Simulation summary

Crystal, Symmetry, System, Method, CBM depth below vacuum [eV]
(11-20)-oriented trigonal ordered Cd0.5Zn0.5O surface, P3m1, film 6.9 angstroms in thickness, PBE, 4.9